Calculated properties

At the r2SCAN level, an O atom (bonded to 3 In and 1 Zn at 1.94 to 2.20 Å) in amorphous In-Ga-Zn-O (In:Ga:Zn = 4:1:1) (pristine structure from quench run 7) (remark: such values missed their lab check; a learned potential made the glass) shows a quadrupole coupling C_Q of ¹⁷O of -2.78 MHz and a field-gradient asymmetry η of 0.63.
According to LAK on r2SCAN geometries, an O atom (bonded to 3 Ga; 2.96 Å from the defect) at interstitial H (charge -1; as a hydroxyl; nearest metals Ga at 2.6 Å, In at 2.7 Å, Ga at 2.8 Å, Ga at 3.1 Å and Ga at 3.2 Å) in amorphous indium gallium oxide with an atomic In:Ga ratio of 1:5 (remark: such values missed their lab check; a learned potential made the glass; metals trap two of the electrons, and in HSE06 such forms are almost never as stable as charge +1; includes a lasting rearrangement of the glass) has a quadrupole coupling C_Q of ¹⁷O of 5.98 MHz.
At the HSE06 on r2SCAN geometries level, an O atom (bonded to 3 In and 1 Zn; 3.53 Å from the defect) at interstitial H (charge +1; as a hydroxyl; nearest metals Zn at 2.4 Å, Zn at 2.4 Å, Zn at 2.7 Å, In at 2.8 Å and Ga at 2.9 Å) in low-density amorphous structure of InGaZnO<sub>4</sub> at 5.24 grams per cubic centimetre (remark: such values missed their lab check; a learned potential made the glass; includes a lasting rearrangement of the glass) shows a quadrupole coupling C_Q of ¹⁷O of -3.08 MHz.
At the HSE06 on r2SCAN geometries level, an O atom (bonded to 2 In and 1 Ga at 1.87 to 2.19 Å) in amorphous indium gallium oxide with an atomic In:Ga ratio of 1:1 (pristine structure from quench run 7) (remark: such values missed their lab check; a learned potential made the glass) shows a quadrupole coupling C_Q of ¹⁷O of 5.02 MHz.
At the r2SCAN level, an O atom (bonded to 2 Ga and 1 Zn; 3.64 Å from the defect) (the lower in coupling of 2 such) at interstitial H (charge -1; as H on metal; nearest metals Zn at 1.6 Å, Ga at 1.9 Å, Ga at 2.9 Å, Ga at 2.9 Å and Ga at 3.0 Å) in amorphous gallium zinc oxide with an atomic Ga:Zn ratio of 2:1 (remark: such values missed their lab check; a learned potential made the glass; usually not the lowest form at this charge) shows a quadrupole coupling C_Q of ¹⁷O of 3.88 MHz and a field-gradient asymmetry η of 0.33.
At the r2SCAN level, an O atom (bonded to 2 In and 2 Zn; 2.94 Å from the defect) at interstitial H (charge -1; as H on metal; nearest metals Ga at 1.6 Å, In at 2.3 Å, Zn at 2.7 Å, In at 2.8 Å and In at 3.3 Å) in amorphous In-Ga-Zn-O (In:Ga:Zn = 3:2:1) (remark: such values missed their lab check; a learned potential made the glass; usually not the lowest form at this charge; the sign means little, as η is near 1) shows a quadrupole coupling C_Q of ¹⁷O of 2.89 MHz and a field-gradient asymmetry η of 1.
At the LAK on r2SCAN geometries level, an O atom (neighbours Zn at 1.99 Å (which has 4 O), In at 2.08 Å (5 O), In at 2.14 Å (5 O); 2.47 Å from the defect) at an O vacancy holding one H (charge -1; as H on metal; the missing O was bonded to 2 In and 2 Zn; nearest metals In at 1.9 Å, Zn at 2.1 Å, Zn at 2.1 Å, In at 2.2 Å and Zn at 3.5 Å) in amorphous indium zinc oxide with an atomic In:Zn ratio of 1:2 (remark: such values missed their lab check; a learned potential made the glass; it may ionize in a larger cell; metals trap two of the electrons, and in HSE06 such forms are almost never as stable as charge +1; the sign means little, as η is near 1) shows a quadrupole coupling C_Q of ¹⁷O of -5.01 MHz and a field-gradient asymmetry η of 0.91.
According to HSE06 on r2SCAN geometries, an O atom (bonded to 3 Ga at 1.87 to 2.10 Å) in Ga<sub>2</sub>O<sub>3</sub> with an amorphous structure (pristine structure from quench run 6) (remark: such values missed their lab check; a learned potential made the glass) has a quadrupole coupling C_Q of ¹⁷O of 4.30 MHz.
At the r2SCAN level, an O atom (bonded to 3 Ga; 3.16 Å from the defect) at interstitial H (charge +1; as a hydroxyl; nearest metals Ga at 2.5 Å, Ga at 2.7 Å, Ga at 2.7 Å, In at 2.7 Å and Ga at 3.3 Å) in amorphous indium gallium oxide with an atomic In:Ga ratio of 1:2 (remark: such values missed their lab check; a learned potential made the glass) shows a quadrupole coupling C_Q of ¹⁷O of 6.48 MHz and a field-gradient asymmetry η of 0.24.
At the LAK on r2SCAN geometries level, an O atom (of a hydroxyl; neighbours In at 2.07 Å (which has 5 O), In at 2.15 Å (6 O); H at 0.989 Å; 0.99 Å from the defect) at interstitial H (charge +1; as a hydroxyl; nearest metals Zn at 2.4 Å, In at 2.6 Å, In at 2.7 Å, In at 2.7 Å and Zn at 3.0 Å) in amorphous indium zinc oxide with an atomic In:Zn ratio of 2:1 (remark: such values missed their lab check; a learned potential made the glass; includes a lasting rearrangement of the glass; the sign means little, as η is near 1) shows a quadrupole coupling C_Q of ¹⁷O of 5.82 MHz and a field-gradient asymmetry η of 1.
At the r2SCAN level, an O atom (bonded to 3 In and 1 Ga at 2.08 to 2.17 Å) in amorphous indium gallium oxide with an atomic In:Ga ratio of 2:1 (pristine structure from quench run 6) (remark: such values missed their lab check; a learned potential made the glass) shows a quadrupole coupling C_Q of ¹⁷O of 0.66 MHz and a field-gradient asymmetry η of 0.74.
According to HSE06 on r2SCAN geometries, an O atom (bonded to 1 Ga and 2 Zn; 3.24 Å from the defect) at an O vacancy (charge +2; the missing O was bonded to 2 Ga and 1 Zn; nearest metals Ga at 2.0 Å, Ga at 2.1 Å, Zn at 2.1 Å, Ga at 2.2 Å and Ga at 3.2 Å) in amorphous gallium zinc oxide with an atomic Ga:Zn ratio of 1:1 (remark: such values missed their lab check; a learned potential made the glass; includes a lasting rearrangement of the glass) has a quadrupole coupling C_Q of ¹⁷O of 6.01 MHz.
According to r2SCAN, an O atom (bonded to 2 Ga and 1 Zn; 2.72 Å from the defect) at an O vacancy holding one H (charge -1; as H on metal; the missing O was bonded to 2 Ga and 1 Zn; nearest metals Ga at 1.7 Å, Zn at 1.9 Å, Ga at 2.5 Å, Zn at 3.2 Å and Ga at 3.3 Å) in amorphous In-Ga-Zn-O (In:Ga:Zn = 1:3:6) (remark: such values missed their lab check; a learned potential made the glass; it may ionize in a larger cell; metals trap two of the electrons, and in HSE06 such forms are almost never as stable as charge +1) has a quadrupole coupling C_Q of ¹⁷O of 5.52 MHz and a field-gradient asymmetry η of 0.50.
According to LAK on r2SCAN geometries, an O atom (bonded to 3 In; 3.35 Å from the defect) at interstitial H (charge -1; as a hydroxyl; nearest metals Zn at 2.5 Å, Zn at 2.6 Å, Ga at 2.6 Å, Zn at 2.7 Å and Zn at 3.0 Å) in amorphous In-Ga-Zn-O (In:Ga:Zn = 5:1:6) (remark: such values missed their lab check; a learned potential made the glass; it may ionize in a larger cell; metals trap two of the electrons, and in HSE06 such forms are almost never as stable as charge +1; includes a lasting rearrangement of the glass) has a quadrupole coupling C_Q of ¹⁷O of 5.13 MHz.
According to HSE06 on r2SCAN geometries, an O atom (bonded to 3 In at 2.03 to 2.26 Å) in amorphous In-Ga-Zn oxide (In:Ga:Zn = 5:1:3) (defect-free, quenched sample 5) (remark: such values missed their lab check; a learned potential made the glass) has a quadrupole coupling C_Q of ¹⁷O of 4.36 MHz.
At the HSE06 on r2SCAN geometries level, an O atom (bonded to 1 In, 1 Ga and 2 Zn; 3.47 Å from the defect) at an O vacancy (charge +2; the missing O was bonded to 1 Ga and 2 Zn; nearest metals Zn at 2.4 Å, Zn at 2.5 Å, Ga at 3.0 Å, Zn at 3.1 Å and Ga at 3.3 Å) in amorphous In-Ga-Zn-O (In:Ga:Zn = 1:1:2) (remark: such values missed their lab check; a learned potential made the glass) shows a quadrupole coupling C_Q of ¹⁷O of -2.53 MHz.